DFT results

## Fe2Co2Pd3Ni (P2/m)
r2SCAN results
density of states within about 0.4 eV of the Fermi level: 0.669 states/eV per atom
spin polarisation near the Fermi level: -62.16 %
largest spin moment on one atom: 3.250 μB

## titanium manganese antimonide TiMnSb (P4/nmm), (100) slab, film 8.1 angstroms in thickness
BLYP results
remark: doubtful
calculated band gap: 0.00 eV

## rubidium scandium sulfide RbScS2, (11-20) surface slab, film thickness ~10 Å
PBEsol results
lattice constant a: 6.590 Å
lattice constant b: 7.800 Å
mean distance to the nearest neighbour: 2.680 Å
height between the outermost atoms: 8.628 Å

## copper molybdenum oxide Cu3Mo2O9 (P-1), H-for-O substitution (H_O) (site 3 of 9), 1 out of 18
vdW-DF-cx results
remark: doubtful: the moment doesn't fit the electron count, so bands are partly filled on this k-mesh
net spin moment of the cell: 3.854 μB
largest spin moment on one atom: 0.459 μB

## H2V2O5 (C2/m), (100) surface, 6.0 Å film
r²SCAN+D3(BJ) results
ionization energy: 5.30 eV

## tantalum niobium nitride Ta6NbN7 (Amm2), neutral interstitial N (N_i), 28-site supercell
r2SCAN results
density of states within about 0.4 eV of the Fermi level: 0.153 states/eV per atom

## sodium oxide NaO (Cmce), (110) slab, film 10.7 angstroms in thickness
r2SCAN results
ionization energy: 3.45 eV

## RhPdCuIn (F-43m), Zn substituting for In, 25% Zn
HSE03 results
remark: doubtful
density of states within about 0.4 eV of the Fermi level: 0.330 states/eV per atom

## Sr5CaZn6 intermetallic (C2/m), La-for-Sr substitution (La_Sr) (site 3 of 3), 1 out of 15
r²SCAN+SOC results
remark: doubtful: it includes the strain energy of another functional's geometry
substitution energy: -0.48 eV

## tantalum niobium antimonide Ta2NbSb (P42/mmc), Cr-for-Nb substitution (Cr_Nb), 1 out of 8
HSE06 results
remark: doubtful: it includes the strain energy of another functional's geometry
substitution energy: 2.18 eV

## Ti12HfIn3 intermetallic (Imm2)
SCAN+rVV10 results
density of states within about 0.4 eV of the Fermi level: 1.150 states/eV per atom

## CrCu7 intermetallic (Fm-3m), Mn-for-Cr substitution (Mn_Cr), 1 out of 4
r2SCAN results
density of states within about 0.4 eV of the Fermi level: 0.320 states/eV per atom
spin polarisation near the Fermi level: -12.97 %
net spin moment of the cell: 17.01 μB
largest spin moment on one atom: 4.014 μB

## Mg4In3Ga2 (C2/m), neutral In vacancy (next to 3 Ga, 2 In and 7 Mg), 36-atom cell
HSEsol results
density of states within about 0.4 eV of the Fermi level: 0.343 states/eV per atom

## cadmium mercury telluride CdHg7Te8 (Cm), Sb-for-Te substitution (Sb_Te) (site 3 of 8), 1 out of 24
BEEF-vdW results
remark: doubtful: it includes the strain energy of another functional's geometry
substitution energy: 0.90 eV

## mercury tin selenide HgSnSe (P3m1)
LDA results
calculated band gap: 0.18 eV

## Rh2Pd3 intermetallic, (0001) surface slab, roughly 11 Å in thickness, a {111} face of the cubic parent, outermost rhodium substituted with copper
HSE06 results
density of states within about 0.2 eV of the Fermi level: 0.812 states/eV per atom

## InAl3AsSb3 (Amm2), neutral Al-on-In antisite defect (Al_In), 32-site supercell
LDA results
calculated widest gap near the Fermi level: 0.302 eV
calculated gap between filled and empty levels: 0.302 eV

## Cd4SSe3 (P3m1), neutral S monovacancy (V_S) (site 2 of 2), 48-site supercell
HSE06 results
mean outward shift of the defect site's first shell of neighbours: -0.302 Å
largest shift of a host atom: 0.788 Å

## hafnium tin selenide Hf2Sn3Se10 (C2/m), two-dimensional crystal, layer count 2
rVV10 results
cleavage energy: 0.40 J/m2

## thallium cadmium zirconium fluoride TlCdZrF7 (Cmcm), neutral Tl-on-Zr antisite defect (Tl_Zr), vs. pure elements, 40 atoms/cell
r2SCAN results
formation energy: 12.34 eV

## KNbO3 (R-3)
SevenNet-0 (machine-learned potential) results
shear modulus (Hill average): 27.90 GPa
Young's modulus (Hill average): 73.22 GPa
elastic constant C11: 143.7 GPa
elastic constant C12: 70.64 GPa
elastic constant C13: 29.50 GPa
elastic constant C33: 80.24 GPa

## GeTe (P212121), sheet, 2 layers
rev-vdW-DF2 results
cleavage energy: 0.35 J/m2

## vanadium tungsten oxide V6WO12 (R-3), (10-11) slab, film 11.2 angstroms in thickness
HSE06 results
remark: doubtful
calculated band gap: 0.81 eV

## Fe6Co intermetallic (I4/mmm), (110) slab, film 9.9 angstroms in thickness
r2SCAN results
net magnetic moment: 2.61 μB/atom